surface reaction NiCl2(ads) → NiCl(ads) + Cl(ads) on Ni/Si-terminated NiSi(111) with 2.6 Si adatoms per nm², in-plane cell area 1.16 nm²; harmonic transition-state theory on optB88-vdW//rev-vdW-DF2 (remark: the same calculation in rev-vdW-DF2 missed its lab check on clean surfaces' barriers; it may split as it lands); log10 of the forward rate constant in s⁻¹ (200 °C): 10.1; log10 of the forward rate constant in s⁻¹ (300 °C): 10.5; log10 of the forward rate constant in s⁻¹ (400 °C): 10.8